1. BaSrCa2Ti4O12 in I4/mmm, #139, (001) in-plane biaxial strain of +3%: CHGNet 0.3.0 (machine-learned potential) energy relative to the unstrained cell 19.98 meV/atom, mean in-plane stress, positive in tension 8.473 GPa